Computed values

Crystal, Symmetry, System, Method, Remark, Result
magnesium monoxide (MgO), Fm3̄m, "vacant Mg lattice site, charge state -2", DFT (PBEsol), a lower structure may have been missed; this charge state may not be the stable one, radial distance r from the vacancy site to each of the 6 nearest O atoms 2.23 angstrom
monoclinic hafnium(IV) oxide, P2₁/c, "vacant O lattice site, +2 charged defect on a 4-coordinated O site", hybrid DFT (HSE06), a lower structure may have been missed; this charge state may not be the stable one, separation between the vacancy site and its nearest O neighbour 2.21 angstrom; O-to-vacancy distance d(O–vac) for the 2nd closest O atom 2.28 angstrom; separation between the vacancy site and its nearest Hf neighbour 2.33 angstrom; Hf-to-vacancy distance d(Hf–vac) for the 2nd closest Hf atom 2.35 angstrom; d(vacancy–Hf) for the 3rd closest Hf 2.38 angstrom; radial distance r from the vacancy to its 4th nearest hafnium atom 2.41 angstrom
IGZO (ZnInGaO₄), R3m, "vacant Zn lattice site, ordered approximant, net defect charge -2 e", hybrid DFT (HSE06), its small supercell probably lowers the symmetry; a lower structure may have been missed; this charge state may not be the stable one, separation between the vacancy site and its nearest O neighbour 2.07 angstrom; O-to-vacancy distance d(O–vac) for the 2nd closest O atom 2.19 angstrom; distance of the 3rd through 4th nearest oxygen atoms from the vacant lattice site 2.21 angstrom; radial distance r from the vacancy to its 5th nearest oxygen atom 2.61 angstrom
alpha-gallium sesquioxide, -, "vacant Ga lattice site, charge state -3", DFT (r2SCAN), a lower structure may have been missed; this charge state may not be the stable one, radial distance r from the vacancy site to each of the 3 nearest O atoms 2.08 angstrom; distance from the vacancy to the 4th to 6th nearest O atoms 2.24 angstrom
rutile germanium(IV) oxide, P4₂/mnm, "vacant Ge lattice site, charge state -4", DFT (r2SCAN), a lower structure may have been missed; this charge state may not be the stable one, radial distance r from the vacancy site to each of the 6 nearest O atoms 1.99 angstrom
bixbyite In2O3, Ia-3, "vacancy on In's site, S6-symmetric In site, charge -3", DFT (r2SCAN), a lower structure may have been missed; this charge state may not be the stable one, radial distance r from the vacancy site to each of the 6 nearest O atoms 2.47 angstrom